Calculations on 2L-Mn$_{2}$NiSe$_{4}$ with r²SCAN+rVV10 (remark: the normal stiffness and gap between the layers' outermost nuclei missed their lab checks) yield a normal stiffness of 50.8 GPa/nm.